Simulation summary

With r2SCAN+D3(BJ), we obtain for NaOsOCl4 [C2/m] (remark: doubtful) a near-E$_F$ spin polarization of -64.74 % and a maximum site-projected spin moment of 0.667 μB.
With DFT-LDA, we obtain for the (100) face of tetragonal BaIrRhB$_2$ [I$\bar{4}$m2] (slab thickness = 7.8 Å) a density of electronic states g(E) within roughly 0.2 eV on either side of the Fermi level of 0.353 states/eV per atom.
Calculations on monoclinic CdHg$_4$S$_5$ [Cm] with GGA-PBEsol yield an isotropic shear modulus μ (Hill approximation) of 16.12 GPa, a Hill-averaged Young's modulus of 44.41 GPa, a Poisson's ratio ν$_H$ in the Hill approximation of 0.378, a longitudinal wave velocity of the polycrystalline aggregate of 3.404 km/s, a speed of sound (shear waves, polycrystal) of 1.509 km/s and an elastic Debye temperature θ$_D$ of 172.9 K.
With r²SCAN, we obtain for the (001) face of tetragonal TiPd$_4$ [I4/m] (slab thickness = 5.8 Å) a density of electronic states g(E) within roughly 0.2 eV on either side of the Fermi level of 0.621 states/eV per atom.
With r²SCAN, we obtain for trigonal Sn$_2$GeSi [P$\bar{3}$m1] a formation energy from the elements of 0.21 eV per atom.
With r²SCAN, we obtain for the (110) face of cubic RbNa$_2$Bi [Fm$\bar{3}$m] (slab thickness = 11.3 Å) a calculated band gap E$_g$ of 0.35 eV.
Calculations on triclinic LiCN$_4$H$_2$O [P$\bar{1}$] with r2SCAN+D3(BJ) yield a formation energy from the elements of -0.48 eV per atom.
With GGA-PBEsol, we obtain for an As-on-Sb substitution (As$_{\mathrm{Sb}}$) in orthorhombic Au$_3$Sb$_2$ [Ibam] (on 1 of 12 sublattice sites) an energy of substitution of 0.38 eV.
Calculations on the (100) surface of V3Ru5 [Pbam] (7.8 Å film) with GGA-PBEsol yield a surface energy γ of 3.32 J m-2.
Calculations on monoclinic Sc$_8$Se$_6$Te$_3$S$_3$ [P2/m] with HSE06+D3 yield a calculated band gap E$_g$ of 1.32 eV.
With MS0, we obtain for W3S5Te [Cm] (remark: doubtful: it includes the strain energy of another functional's geometry) a formation energy from the elements of -0.63 eV per atom.
Calculations on the (100) face of orthorhombic Sr$_2$ZnPAs [Cmc2$_1$] (slab thickness = 4.2 Å) with GGA-PBEsol yield a mean distance to the closest neighbouring atom of 2.589 Å, a geometric slab thickness excluding atomic radii of 4.030 Å and a shortest interatomic distance of 2.343 Å.
With HISS, we obtain for the (100) face of tetragonal MgGa$_2$Al$_2$ [I4/mmm] (slab thickness = 8.2 Å) (remark: doubtful: it includes the strain energy of another functional's geometry) a surface energy γ of 0.86 J m-2.
Calculations on a neutral Au self-interstitial (Au$_{\mathrm{i}}$) in cubic Au$_3$In [Pm$\bar{3}$m] (32-atom cell, Au-rich growth conditions) with OFR2 (remark: doubtful: it includes the strain energy of another functional's geometry) yield an E$_f$ of 1.01 eV.
With r²SCAN, we obtain for the (100) face of orthorhombic CdZn$_4$Se$_4$Te [Imm2] (slab thickness = 8.2 Å) an ionisation energy of 5.68 eV.
With HSE, we obtain for a Zn-on-Ta substitution (Zn$_{\mathrm{Ta}}$) (site 1 of 2) in triclinic BiTaO$_4$ [P$\bar{1}$] (on 1 of 4 sublattice sites) an a-axis length of 5.334 Å, a unit cell dimension b of 7.838 Å, a lattice constant c of 7.597 Å, an average bond length at the dopant site (6 nearest neighbors) of 2.154 Å and a relative change in mean atomic volume of -4.372 %.
With MS1, we obtain for tetragonal Zr$_2$Pt$_3$PdSi$_4$ [P$\bar{4}$m2] a density of electronic states g(E) within roughly 0.4 eV on either side of the Fermi level of 0.367 states/eV per atom.
Calculations on the (001) face of orthorhombic TaMoB [Cmcm] (slab thickness = 4.7 Å) with GGA-PBEsol yield a surface energy γ of 3.81 J m-2.
Calculations on the (0001) face of trigonal Fe$_2$Ga$_3$ [P$\bar{3}$m1] (slab thickness = 9.8 Å) with PBEsol+DMFT yield a maximum long-time d-shell magnetic moment in the paramagnetic phase of 1.856 μB and a largest instantaneous d-electron local moment of 2.336 μB.
With PBEsol+DMFT, we obtain for monoclinic Hf$_2$TiN$_2$ [C2/m] a maximum long-time d-shell magnetic moment in the paramagnetic phase of 0.094 μB, a largest instantaneous d-electron local moment of 1.498 μB and an effective mass enhancement of 1.076.
Calculations on Ni substituting for Au (10-fold site) in MgAu5As [P4/mmm] (1 in 20) with HSE yield a density of electronic states g(E) within roughly 0.4 eV on either side of the Fermi level of 0.302 states/eV per atom.
Calculations on the (100) face of tetragonal TaNbPd [P4/nmm] (slab thickness = 6.5 Å) with GGA-PBEsol yield a surface energy γ of 2.85 J m-2.
With r2SCAN+SOC, we obtain for cubic Hf$_2$Ru$_6$C [Fm$\bar{3}$m] a density of electronic states g(E) within roughly 0.4 eV on either side of the Fermi level of 0.938 states/eV per atom.
Calculations on a Pd-on-Si substitution (Pd$_{\mathrm{Si}}$) in tetragonal HfNi$_2$Si$_2$ [I4/mmm] (with 25% palladium) with HSE yield a density of electronic states g(E) within roughly 0.4 eV on either side of the Fermi level of 0.517 states/eV per atom.